Within r²SCAN, LaZrNi2As2 [P-3m1] is found to have a bare conduction-electron plasma energy Ep of 3.29 eV, a minimum unscreened plasma energy over polarizations of 2.64 eV, a position of the lowest plasmon resonance of 15.47 eV, a percentage of solar radiation absorbed by an opaque slab of 54 %, a light transmittance τv of a 10 nm layer of 33 % and a width of the hyperbolic frequency range of 0.00 eV.

W₅Ti [Cmmm] was studied in r²SCAN, where its bare conduction-electron plasma energy Ep equals 6.28 eV, its minimum unscreened plasma energy over polarizations equals 6.08 eV, its position of the lowest plasmon resonance equals 15.76 eV, its LSPR quality factor −ε′/ε″ (λ = 633 nm) equals 0.05, its percentage of solar radiation absorbed by an opaque slab equals 37 % and its light transmittance τv of a 10 nm layer equals 20 %.

Nb₃P₂ [Pnma] was studied in r²SCAN, where its bare conduction-electron plasma energy Ep equals 3.06 eV, its minimum unscreened plasma energy over polarizations equals 3.00 eV, its position of the lowest plasmon resonance equals 20.89 eV, its percentage of solar radiation absorbed by an opaque slab equals 42 %, its light transmittance τv of a 10 nm layer equals 21 % and its width of the hyperbolic frequency range equals 0.00 eV.

Within r²SCAN, Al₂Cu₄Mg₃ [C2/m] is found to have a bare conduction-electron plasma energy Ep of 6.03 eV, a minimum unscreened plasma energy over polarizations of 4.83 eV, a position of the lowest plasmon resonance of 13.46 eV, a LSPR quality factor −ε′/ε″ (λ = 633 nm) of 1.6, a percentage of solar radiation absorbed by an opaque slab of 26 % and a light transmittance τv of a 10 nm layer of 35 %.

InNbRh₂ [Fm-3m] was studied in r²SCAN, where its bare conduction-electron plasma energy Ep equals 3.44 eV, its position of the lowest plasmon resonance equals 14.40 eV, its percentage of solar radiation absorbed by an opaque slab equals 48 %, its light transmittance τv of a 10 nm layer equals 23 % and its avg. Im ε_inter for λ from 800 to 2500 nm equals 30.

β-Nb₂N [P-31m] was studied in r²SCAN, where its bare conduction-electron plasma energy Ep equals 3.90 eV, its minimum unscreened plasma energy over polarizations equals 3.55 eV, its position of the lowest plasmon resonance equals 14.42 eV, its percentage of solar radiation absorbed by an opaque slab equals 44 %, its light transmittance τv of a 10 nm layer equals 18 % and its width of the hyperbolic frequency range equals 0.00 eV.

Within r²SCAN, Y4MgAg5 [P4/mmm] is found to have a bare conduction-electron plasma energy Ep of 4.51 eV, a minimum unscreened plasma energy over polarizations of 4.17 eV, a position of the lowest plasmon resonance of 11.22 eV, a LSPR quality factor −ε′/ε″ (λ = 633 nm) of 0.56, a percentage of solar radiation absorbed by an opaque slab of 36 % and a light transmittance τv of a 10 nm layer of 42 %.

Within r²SCAN, Hg₃Er [P6₃/mmc] is found to have a bare conduction-electron plasma energy Ep of 5.52 eV, a minimum unscreened plasma energy over polarizations of 5.40 eV, a position of the lowest plasmon resonance of 9.39 eV, a LSPR quality factor −ε′/ε″ (λ = 633 nm) of 1.1, a percentage of solar radiation absorbed by an opaque slab of 27 % and a light transmittance τv of a 10 nm layer of 30 %.

Within r²SCAN, Zn₆RuCa₂ [P-3m1] is found to have a bare conduction-electron plasma energy Ep of 3.73 eV, a position of the lowest plasmon resonance of 12.13 eV, a LSPR quality factor −ε′/ε″ (λ = 633 nm) of 0.42, a percentage of solar radiation absorbed by an opaque slab of 34 %, a light transmittance τv of a 10 nm layer of 21 % and a width of the hyperbolic frequency range of 0.00 eV.

Within r²SCAN, V₂TiP [Cmcm] is found to have a bare conduction-electron plasma energy Ep of 3.47 eV, a minimum unscreened plasma energy over polarizations of 3.21 eV, a position of the lowest plasmon resonance of 20.56 eV, a percentage of solar radiation absorbed by an opaque slab of 43 %, a light transmittance τv of a 10 nm layer of 19 % and a width of the hyperbolic frequency range of 0.00 eV.

Within r²SCAN, RhTeS₂ [R-3m] is found to have a bare conduction-electron plasma energy Ep of 4.04 eV, a minimum unscreened plasma energy over polarizations of 1.84 eV, a position of the lowest plasmon resonance of 20.73 eV, a threshold photon energy ħω_ib for interband absorption of 0.45 eV, a percentage of solar radiation absorbed by an opaque slab of 50 % and a light transmittance τv of a 10 nm layer of 30 %.

Within r²SCAN, Ga₄Ti₂Er [I4/mmm] is found to have a bare conduction-electron plasma energy Ep of 2.80 eV, a minimum unscreened plasma energy over polarizations of 2.59 eV, a position of the lowest plasmon resonance of 15.37 eV, a percentage of solar radiation absorbed by an opaque slab of 47 %, a light transmittance τv of a 10 nm layer of 23 % and a width of the hyperbolic frequency range of 0.00 eV.

Within r²SCAN, ZnPd₆Mg₅ [Immm] is found to have a bare conduction-electron plasma energy Ep of 6.94 eV, a minimum unscreened plasma energy over polarizations of 6.44 eV, a position of the lowest plasmon resonance of 12.56 eV, a LSPR quality factor −ε′/ε″ (λ = 633 nm) of 1.1, a percentage of solar radiation absorbed by an opaque slab of 25 % and a light transmittance τv of a 10 nm layer of 43 %.

Zn₇AuCu₅ [Imm2] was studied in r²SCAN, where its bare conduction-electron plasma energy Ep equals 6.18 eV, its minimum unscreened plasma energy over polarizations equals 5.83 eV, its position of the lowest plasmon resonance equals 12.42 eV, its LSPR quality factor −ε′/ε″ (λ = 633 nm) equals 0.71, its percentage of solar radiation absorbed by an opaque slab equals 25 % and its light transmittance τv of a 10 nm layer equals 16 %.

In₅Rh₂Y₄ [P2/m] was studied in r²SCAN, where its bare conduction-electron plasma energy Ep equals 3.87 eV, its minimum unscreened plasma energy over polarizations equals 3.11 eV, its position of the lowest plasmon resonance equals 12.55 eV, its LSPR quality factor −ε′/ε″ (λ = 633 nm) equals 0.55, its percentage of solar radiation absorbed by an opaque slab equals 36 % and its light transmittance τv of a 10 nm layer equals 33 %.

Y₅SrTe₆ [C2/m] was studied in r2SCAN+rVV10, where its bare conduction-electron plasma energy Ep equals 3.94 eV, its minimum unscreened plasma energy over polarizations equals 3.41 eV, its position of the lowest plasmon resonance equals 15.58 eV, its LSPR quality factor −ε′/ε″ (λ = 633 nm) equals 0.29, its percentage of solar radiation absorbed by an opaque slab equals 48 % and its light transmittance τv of a 10 nm layer equals 80 %.

ThCr2Si2-type PrCo2Si2 [I4/mmm] was studied in r²SCAN, where its bare conduction-electron plasma energy Ep equals 3.80 eV, its position of the lowest plasmon resonance equals 16.48 eV, its percentage of solar radiation absorbed by an opaque slab equals 49 %, its light transmittance τv of a 10 nm layer equals 37 % and its avg. Im ε_inter for λ from 800 to 2500 nm equals 22.

Cu2PdGeSe4 [I-42m] was studied in r²SCAN, where its bare conduction-electron plasma energy Ep equals 2.67 eV, its minimum unscreened plasma energy over polarizations equals 2.50 eV, its position of the lowest plasmon resonance equals 16.66 eV, its percentage of solar radiation absorbed by an opaque slab equals 60 %, its light transmittance τv of a 10 nm layer equals 63 % and its width of the hyperbolic frequency range equals 0.00 eV.

SnNi₄As₃ [Imm2] was studied in r²SCAN, where its bare conduction-electron plasma energy Ep equals 5.29 eV, its minimum unscreened plasma energy over polarizations equals 4.68 eV, its position of the lowest plasmon resonance equals 18.50 eV, its LSPR quality factor −ε′/ε″ (λ = 633 nm) equals 0.51, its percentage of solar radiation absorbed by an opaque slab equals 37 % and its light transmittance τv of a 10 nm layer equals 32 %.

Within r²SCAN, CuRhLa₂As₂O₂ [P-4m2] is found to have a bare conduction-electron plasma energy Ep of 3.57 eV, a minimum unscreened plasma energy over polarizations of 0.49 eV, a position of the lowest plasmon resonance of 1.61 eV, an above-plasmon transparency window width of 0.00 eV, a percentage of solar radiation absorbed by an opaque slab of 60 % and a light transmittance τv of a 10 nm layer of 51 %.

Within r²SCAN, ZrTa2P [Cmcm] is found to have a bare conduction-electron plasma energy Ep of 3.89 eV, a minimum unscreened plasma energy over polarizations of 3.69 eV, a position of the lowest plasmon resonance of 20.32 eV, a percentage of solar radiation absorbed by an opaque slab of 45 %, a light transmittance τv of a 10 nm layer of 23 % and a width of the hyperbolic frequency range of 0.00 eV.

Within r²SCAN, Pd₂MgY [Fm-3m] is found to have a bare conduction-electron plasma energy Ep of 6.30 eV, a position of the lowest plasmon resonance of 11.34 eV, a LSPR quality factor −ε′/ε″ (λ = 633 nm) of 0.98, a percentage of solar radiation absorbed by an opaque slab of 28 %, a light transmittance τv of a 10 nm layer of 53 % and an avg. Im ε_inter for λ from 800 to 2500 nm of 22.

Within r²SCAN, CuPt₂Mo [P4/mmm] is found to have a bare conduction-electron plasma energy Ep of 6.13 eV, a minimum unscreened plasma energy over polarizations of 5.70 eV, a LSPR quality factor −ε′/ε″ (λ = 633 nm) of 0.00, a percentage of solar radiation absorbed by an opaque slab of 33 %, a light transmittance τv of a 10 nm layer of 14 % and a width of the hyperbolic frequency range of 0.00 eV.

NiMn₃Zr₂ [R-3m] was studied in r²SCAN, where its bare conduction-electron plasma energy Ep equals 3.27 eV, its minimum unscreened plasma energy over polarizations equals 3.12 eV, its position of the lowest plasmon resonance equals 16.34 eV, its percentage of solar radiation absorbed by an opaque slab equals 42 %, its light transmittance τv of a 10 nm layer equals 20 % and its width of the hyperbolic frequency range equals 0.00 eV.